Calculated properties

Q: What does r²SCAN on r²SCAN+rVV10 geometries give for a C atom (bonded to H and 2 C; one of 3 alike) of intact adsorbed pyridine on hydroxylated hexagonal La2O3(0001), with 10.0 OH per nm² (coverage 0.83 per nm²) (remark: one of several forms of this termination; the surface is metastable, as it has a lower form)?
A: The Bader charge on C in the ground state is 0.02 e and the max–min spread in initial-state C 1s chemical shifts among like atoms is 0.33 eV.

Task: estimate the r²SCAN on r²SCAN+rVV10 geometries result for a C atom (bonded to H and C, and to Si of the surface) of intact adsorbed dicobalt hexacarbonyl tert-butylacetylene on bare (0001)-oriented β-Si3N4 surface (θ = 0.67 nm⁻²) (remark: the surface is metastable, as it has a lower form; partly dissociated, with a bond stretched by over 18%; at best metastable, as a reacted form is lower; a bond of the surface opens).
Answer: Bader charge on C in the ground state -0.85 e, net Bader charge of the core-ionized carbon atom, core-hole charge included -1.60 e and increase in the adsorbate's Bader electron population with the core hole (an overestimate of the charge transfer) 0.40

Q: What does r²SCAN on r²SCAN+rVV10 geometries give for a C atom (bonded to H, 2 C and Hf; one of 5 alike) of intact adsorbed HfCp(NMe2)3 on clean Cu2O(111) (θ = 0.81 nm⁻²) (remark: another termination may be more stable; the surface is metastable, as it has a lower form; partly dissociated, with a bond stretched by over 18%; less sure, as electrons probably drifted into a level that the hole pulls down)?
A: The net Bader charge of the core-ionized carbon atom, core-hole charge included is -1.29 e and the increase in the adsorbate's Bader electron population with the core hole (an overestimate of the charge transfer) is 0.23.

Task: estimate the r²SCAN on r²SCAN+rVV10 geometries result for a C atom (in C9H21O3Ti; bonded to 3 H and C; one of 6 alike) of the adsorbed product of the step O-SiMe3* + Ti(OiPr)4 → O-Ti(OiPr)3* + SiMe3(OiPr) (earlier: SiMe3(NMe2) binds at O-H and loses NMe2 as HNMe2) on α-cristobalite SiO2(101) with 4.9 single silanols per nm² (coverage 0.61 per nm²) (remark: the product may have lower forms).
Answer: Bader charge on C in the ground state -0.01 e, net Bader charge of the core-ionized carbon atom, core-hole charge included -1.12 e, increase in the adsorbate's Bader electron population with the core hole (an overestimate of the charge transfer) 0.06 and max–min spread in initial-state C 1s chemical shifts among like atoms 0.35 eV

Q: What does r²SCAN on r²SCAN+rVV10 geometries give for a C atom (bonded to 3 H and C) of intact adsorbed EtOH on F-covered anatase TiO2(101) surface with 5.2 nm⁻² terminal and 5.2 nm⁻² bridging F (θ = 0.86 nm⁻²)?
A: The Bader charge on C in the ground state is 0.05 e, the net Bader charge of the core-ionized carbon atom, core-hole charge included is -1.10 e and the increase in the adsorbate's Bader electron population with the core hole (an overestimate of the charge transfer) is 0.11.

Task: estimate the r2SCAN meta-GGA result for the V_Si–C complex in orthorhombic NiSi (Pnma) (C adjacent to 5 Ni).
Answer: Bader charge on C -0.71 e and C Bader volume 9.7 Å^3

Task: estimate the r²SCAN on r²SCAN+rVV10 geometries result for a C atom (in C6O5W; bonded to W, and to N of the surface) of reacted W(CO)6 (split into C6O5W (on Ga and N) and O (on Ga)) on clean GaN(10-10) (θ = 1.01 nm⁻²) (remark: other products may be lower; less sure, as electrons probably drifted into a level that the hole pulls down).
Answer: net Bader charge of the core-ionized carbon atom, core-hole charge included -0.27 e and increase in the adsorbate's Bader electron population with the core hole (an overestimate of the charge transfer) 1.46

Q: What does r²SCAN on r²SCAN+rVV10 geometries give for a C atom (bonded to O and Co, and to O of the surface) of intact adsorbed Co(CO)3(NO) on OH-terminated m-HfO2(-111) (terminal OH: 2.3 nm⁻², bridging OH: 2.3 nm⁻²) (θ = 0.76 nm⁻²) (remark: a bond of the surface opens)?
A: The Bader charge on C in the ground state is 1.32 e.

Q: What does r²SCAN on r²SCAN+rVV10 geometries give for a C atom (in C3H9Si; bonded to 3 H and Si; one of 3 alike) of reacted SiMe3Cl (split into C3H9Si (on O) and Cl (with no bond to the surface)) on amorphous Ta2O5 surface with OH at an areal density of 4.7 nm⁻² (θ = 0.79 nm⁻²) (remark: one small patch, and a learned potential made the glass; the surface is metastable, as it has a lower form; other products may be lower)?
A: The Bader charge on C in the ground state is -0.71 e, the net Bader charge of the core-ionized carbon atom, core-hole charge included is -1.40 e, the increase in the adsorbate's Bader electron population with the core hole (an overestimate of the charge transfer) is 0.08 and the max–min spread in initial-state C 1s chemical shifts among like atoms is 0.16 eV.

Q: What does r²SCAN on r²SCAN+rVV10 geometries give for a C atom (bonded to 3 H and C; one of 2 alike) of intact adsorbed acetone on bare monoclinic ZrO2(-111) (coverage 0.75 per nm²) (remark: a bond of the surface opens)?
A: The Bader charge on C in the ground state is -0.01 e, the net Bader charge of the core-ionized carbon atom, core-hole charge included is -1.13 e, the increase in the adsorbate's Bader electron population with the core hole (an overestimate of the charge transfer) is 0.23 and the max–min spread in initial-state C 1s chemical shifts among like atoms is 0.29 eV.

Q: What does r²SCAN on r²SCAN+rVV10 geometries give for a C atom (in C16H41HfN4, which has no bond to the surface; bonded to 2 H, N and C; C-N 1.50 Å, C-C 1.52 Å; one of 3 alike) of reacted Hf(NEt2)4 (turned into C16H41HfN4 (with H from the slab, with no bond to the surface)) on Ru(0001) with 1 ML of H in fcc sites (θ = 0.63 nm⁻²) (remark: other products may be lower; the hole is probably overscreened in this small cell)?
A: The net Bader charge of the core-ionized carbon atom, core-hole charge included is -0.80 e and the increase in the adsorbate's Bader electron population with the core hole (an overestimate of the charge transfer) is 0.29.

Q: What does r²SCAN on r²SCAN+rVV10 geometries give for a C atom (in C8H25HfN4; bonded to 3 H and N; C-N 1.45 Å; one of 4 alike) of reacted Hf(NMe2)4 (turned into C8H26HfN4O (with H2O from the slab, on Ge and O)) on (2×1)-reconstructed Ge(100) surface with one Ge–OH and one Ge–H per dimer, all Ge–OH on the same side of the row (θ = 0.78 nm⁻²) (remark: other products may be lower)?
A: The Bader charge on C in the ground state is 0.41 e, the net Bader charge of the core-ionized carbon atom, core-hole charge included is -0.77 e, the increase in the adsorbate's Bader electron population with the core hole (an overestimate of the charge transfer) is 0.18 and the max–min spread in initial-state C 1s chemical shifts among like atoms is 0.34 eV.

Task: estimate the r²SCAN on r²SCAN+rVV10 geometries result for a C atom (in C4H10AlO; bonded to 3 H and Al) of the adsorbed product of the step O-H* + AlMe2(OiPr) → O-AlMe(OiPr)* + CH4 on chlorinated α-Al2O3(0001), with 5.1 terminal Cl and 5.1 bridging OH per nm² (coverage 0.73 per nm²) (remark: the product may have lower forms).
Answer: Bader charge on C in the ground state -0.78 e, net Bader charge of the core-ionized carbon atom, core-hole charge included -1.42 e and increase in the adsorbate's Bader electron population with the core hole (an overestimate of the charge transfer) 0.15

Task: estimate the r²SCAN on r²SCAN+rVV10 geometries result for a C atom (bonded to H and 2 C, and to Mo of the surface; one of 2 alike) of intact adsorbed CpH on clean Mo(110) surface (θ = 0.89 nm⁻²).
Answer: Bader charge on C in the ground state -0.23 e, net Bader charge of the core-ionized carbon atom, core-hole charge included -1.25 e and increase in the adsorbate's Bader electron population with the core hole (an overestimate of the charge transfer) 0.80

Task: estimate the r2SCAN meta-GGA result for interstitial carbon in orthorhombic RhSi (Pnma) (carbon in its most stable position, adjacent to 3 Si and 2 Rh, with off-site displacement of host Si).
Answer: Bader charge on C -2.01 e and C Bader volume 11.3 Å^3

Q: What does r²SCAN on r²SCAN+rVV10 geometries give for a C atom (bonded to H, O and 2 C) of intact adsorbed iPrOH on fluorinated ZnO(10-10) (wurtzite) with F at 11.9 per nm² (θ = 0.75 nm⁻²) (remark: the surface is metastable, as it has a lower form; a bond of the surface opens)?
A: The Bader charge on C in the ground state is 0.48 e, the net Bader charge of the core-ionized carbon atom, core-hole charge included is -0.58 e and the increase in the adsorbate's Bader electron population with the core hole (an overestimate of the charge transfer) is 0.12.

Q: What does r²SCAN on r²SCAN+rVV10 geometries give for a C atom (in C12H10Co2O6; bonded to O and Co, and to N of the surface; one of 2 alike) of reacted dicobalt hexacarbonyl tert-butylacetylene (rearranged) on clean AlN(10-10) (θ = 0.59 nm⁻²) (remark: other products may be lower)?
A: The Bader charge on C in the ground state is 1.12 e and the max–min spread in initial-state C 1s chemical shifts among like atoms is 0.34 eV.

Task: estimate the r2SCAN meta-GGA result for the complex formed by nitrogen substituting for carbon and scandium substituting for silicon in 4H-SiC (4H polytype, 0 charge state, C site with 4 Si neighbors at 1.88–1.90 Å and Si site with 4 C neighbors at 1.88–1.89 Å).
Answer: mean QTAIM charge q(C) of 2 atoms 3.8 Å from the centre of the defect -2.74 e and Bader charge of one Si atom 4.7 Å from the defect center 2.71 e

Q: What does r²SCAN on r²SCAN+rVV10 geometries give for a C atom (bonded to 3 H and C; one of 6 alike) of intact adsorbed W(NtBu)2(NMe2)2 on uncovered, distorted (100) face of TaN in its cubic phase (θ = 0.65 nm⁻²) (remark: the thin slab distorts; the surface is metastable, as it has a lower form; at best metastable, as a reacted form is lower; a bond of the surface opens; the hole is probably overscreened in this small cell; a charge-transfer final state, so the main line may lie higher)?
A: The net Bader charge of the core-ionized carbon atom, core-hole charge included is -1.10 e and the increase in the adsorbate's Bader electron population with the core hole (an overestimate of the charge transfer) is 0.76.